Simulation summary

Calculations on La₂Ag₃Au (space group Pmm2) with DFT (r2SCAN) yield a spectral reflectance R(λ) at 450 nm of 50 %, a spectral reflectance R(λ) at 550 nm of 57 %, a spectral reflectance R(λ) at 633 nm of 65 % and a spectral reflectance R(λ) at 650 nm of 68 %.
With DFT (r2SCAN), we obtain for Zr₂RuCu (space group P4/mmm) a magnitude of e²qQ/h at the Ru site of 12.9 MHz, a highest ν_NQR(Ru) of 3.86 MHz, a Cu-site V_zz of -1.06 ×10²¹ V/m², a copper electric field gradient (EFG) asymmetry parameter of 0.00, a magnitude of e²qQ/h at the Cu site of 5.65 MHz and a highest ν_NQR(Cu) of 2.83 MHz.
With DFT (r2SCAN), we obtain for K₂NaRuF₆ (space group P2₁/c) a magnetic moment per atom of 0.0 μB/atom.
Calculations on C₁₃H₇ClF₃NO₂S (space group P1̄) with r2SCAN + spin-orbit coupling yield an E_g (r2SCAN+SOC) of 2.21 eV.
With r2SCAN+rVV10, we obtain for TlPuS₂ (space group R3̄m) a 6s orbital population per Tl atom (occupied states) of 1.9, a VBM-referenced center of mass of the occupied Tl 6s partial DOS of -5.16 eV, a 6p orbital population per Tl atom (occupied states) of 0.9, a 6d orbital population per Pu atom (occupied states) of 2.0, a 5f orbital population per Pu atom (occupied states) of 5.3 and a VBM-referenced center of mass of the occupied Pu 5f partial DOS of -1.01 eV.
With r2SCAN+rVV10, we obtain for NaAg₂PtBr₈ (space group P2/m) a hyperbolic window width of 0.36 eV and an average imaginary part of the interband relative permittivity (800–2500 nm) of 2.0.
With r2SCAN+U, we obtain for TlMnInF₆ (space group P3̄1c) a N_v at 300 K of 2e+20 cm^-3, a VB1–VB2 splitting in the spin channel of the VBM of 0.02 eV and an energy distance to the opposite-spin VBM of 1.22 eV.
With DFT (r2SCAN), we obtain for SrRhPdSi2 (space group I-4m2) a Bader volume averaged over Sr sites of 17.0 Å^3, a Bader volume averaged over Rh sites of 20.3 Å^3, a Bader volume averaged over Pd sites of 19.7 Å^3 and a Bader volume averaged over Si sites of 16.7 Å^3.
With r2SCAN+U, we obtain for Li₂CdNpF₈ (space group I4̄) a Bader volume averaged over Li sites of 3.1 Å^3, a Bader volume averaged over Cd sites of 13.3 Å^3, a Bader volume averaged over Np sites of 15.1 Å^3 and a Bader volume averaged over F sites of 14.0 Å^3.
With DFT (r2SCAN), we obtain for Ca2Mg2GeSi (space group P4mm) a magnitude of e²qQ/h at the Ge site of 17.7 MHz, a highest ν_NQR(Ge) of 2.94 MHz, a Si-site V_zz of 1.12 ×10²¹ V/m² and a silicon electric field gradient (EFG) asymmetry parameter of 0.00.
With DFT (r2SCAN), we obtain for BaAu₂In₂ (space group Pnma) a 5p orbital population per Ba atom (occupied states) of 6.0, an occupied Ba 5p band center relative to the Fermi level of -13.80 eV, a 5d orbital population per Au atom (occupied states) of 9.7, an occupied Au 5d band center relative to the Fermi level of -4.71 eV, a 5s orbital population per In atom (occupied states) of 1.4 and an occupied In 5s band center relative to the Fermi level of -5.35 eV.
Calculations on TlIn(SeO₄)₂ (space group C2/m) with DFT (r2SCAN) yield a 6s orbital population per Tl atom (occupied states) of 1.9, a VBM-referenced center of mass of the occupied Tl 6s partial DOS of -1.53 eV, a 6p orbital population per Tl atom (occupied states) of 0.4, a VBM-referenced center of mass of the occupied Tl 6p partial DOS of -2.48 eV, a 5s orbital population per In atom (occupied states) of 0.5 and a VBM-referenced center of mass of the occupied In 5s partial DOS of -6.10 eV.
Calculations on La11Au4In9 (space group Cmmm) with DFT (r2SCAN) yield a density of states at the Fermi level of 0.67 per eV per atom.
Calculations on Y₂CoC₄ (space group Ibam) with DFT (r2SCAN) yield a shortest C–C distance of 1.35 angstrom, a nearest-neighbour bond length d(Co–C) of 1.93 angstrom and a nearest-neighbour bond length d(Y–C) of 2.40 angstrom.
With r2SCAN+U, we obtain for Ca₂CrNbO₆ (space group I4/m) an E_hull of 27 meV/atom and a crystallographic density D_x of 4.62 g cm⁻³.
Calculations on Rb₂CrBr₄Cl₂ (space group Cmme) with r2SCAN+U+rVV10 yield a formation energy from the elements of -1.4 eV per atom.
With DFT (r2SCAN), we obtain for K₂MgOs₃O₁₂ (space group R3̄m) a net magnetization of 0.001 T and a spin polarization P at the Fermi energy of -32 %.
With hybrid DFT (HSE06), we obtain for Cs₃RbAg₂F₉ (space group P3̄m1) a max. abs. magnetic moment per Ag atom (within atomic spheres) of 0.76 μ_B and a max. abs. magnetic moment per F atom (within atomic spheres) of 0.20 μ_B.
With DFT (r2SCAN), we obtain for Sr4Y3F17 (space group P1) a computed VBM–CBM gap of 7.3 eV.
Calculations on Pd₃Ag₄Au₄ (space group Amm2) with DFT (r2SCAN) yield a real part of the dielectric constant at a wavelength of 633 nm of -5.9 and an optical dielectric constant (imaginary part, 633 nm) of 14.
With r2SCAN+rVV10, we obtain for KHgNbBr₆ (space group P3̄1c) an E_hull of 114 meV/atom, a cohesive energy of the solid of 2.96 eV per atom, a crystallographic density D_x of 4.21 g cm⁻³ and a formation enthalpy with spin-orbit coupling of -1.024 eV per atom.
Calculations on CeYH₂Br₄ (space group P6̄m2) with r2SCAN+rVV10 yield a 5d orbital population per Ce atom (occupied states) of 1.8, a 4f orbital population per Ce atom (occupied states) of 1.2, a VBM-referenced center of mass of the occupied Ce 4f partial DOS of -0.34 eV, a 4d orbital population per Y atom (occupied states) of 1.8, a 1s orbital population per H atom (occupied states) of 1.2 and a VBM-referenced center of mass of the occupied H 1s partial DOS of -3.77 eV.
Calculations on olivine-type CaYGaO₄ with GW (G₀W₀@r2SCAN) yield a computed VBM–CBM gap of 6.2 eV.
With DFT (r2SCAN), we obtain for Au₆ZnSn₂ (space group Cmmm) a density of states at the Fermi level of 0.36 per eV per atom.